HSE06 predicts that tetragonal Mn-Fe-Co compound Mn2FeCo (space group No. 139) has a total magnetic moment per atom of 2.85 μB per atom.

rev-vdW-DF2 predicts that cubic Cr-Pd compound Cr3Pd (space group No. 223) has a formation enthalpy of 0.21 eV/atom.

PET-OMat-S (machine-learned potential) gives Ti6FeCo3Zn2 (space group I4mm) a G_Hill of 48.14 GPa, an aggregate Young's modulus Y (VRH) of 129.4 GPa, a maximum zone-centre vibrational frequency of the computational cell of 299.9 cm^-1, a Poisson's ratio (Hill) of 0.344, a polycrystalline P-wave velocity of 5.606 km s⁻¹ and an isotropic aggregate VS of 2.731 km s⁻¹.

HSE06 gives a neutral Tl-on-Y antisite defect in rhombohedral sodium yttrium thallium chloride (NaYTl2Cl6) (space group No. 148) (40-atom supercell, referenced to the pure elements) a formation enthalpy of 7.19 eV.